DFT results

| Crystal | Symmetry | Functional | Energy relative to the P4mm ordering [meV/atom] |
|---|---|---|---|
| K2Mg2SbBi | Pmma | r2SCAN | -0.231 |